Computed values

| Formula | Space group | Functional | Theoretical energy band gap [eV] |
|---|---|---|---|
| MgGa2SiN4 | I-42m | HSE06 hybrid DFT | 4.21 |